Compound & Symmetry & Case & Functional & Remark & H − H(P63/mmc) [meV atom⁻¹] \\
\hline
manganese metal & Fm$\bar{3}$m, No. 225 & under an applied pressure of 10 GPa & MEAM (force field) & - & 3.29 \\
WC-type niobium mononitride & P$\bar{6}$m2, No. 187 & under an applied pressure of 1.5 GPa & rSCAN & doubtful: it includes the strain energy of another functional's geometry & -231.9 \\
Pt-In compound Pt$_{2}$In & Fm$\bar{3}$m, No. 225 & under an applied pressure of 15 GPa & rVV10 & doubtful: it includes the strain energy of another functional's geometry & 418.1 \\